compound, space group, method, result
Sn7Pt5Ir2Ta6, #1, r²SCAN, volumetric mass density 12.99 g/cm3; ΔE vs. competing phases -1 meV/atom; cohesive energy per atom 6.20 eV atom⁻¹
Th3SbN3, #12, r²SCAN, volumetric mass density 9.41 g/cm3; ΔE vs. competing phases -74 meV/atom; cohesive energy per atom 6.78 eV atom⁻¹
Co2Hg2O7, #227, r²SCAN, volumetric mass density 8.88 g/cm3; cohesive energy per atom 3.38 eV atom⁻¹; density of states at the Fermi level 0.395 per eV per atom
VCu2I5, #6, r²SCAN, volumetric mass density 5.27 g/cm3; ΔE vs. competing phases 22 meV/atom; cohesive energy per atom 2.79 eV atom⁻¹; density of states at the Fermi level 0.66 per eV per atom